Calculated properties

Within rev-vdW-DF2, the reaction Ru(acac)2(CO)2* → Ru(acac)(CO)2* + acac* on Al-terminated RuAl(100) precovered with 11.2 H per nm² (1.61 nm² cell, acac: acetylacetonate) (remark: the saddle is mainly another motion than the bond's breaking) is found to have a Ru-C separation at the saddle point for the dissociating bond of 3.67 Å, a modulus of the imaginary harmonic frequency of the transition structure on a rigid slab of 31 cm-1, a net adsorbate charge at the transition state from Bader analysis of -3.47 e and a ZPE correction to the forward barrier of -0.01 eV.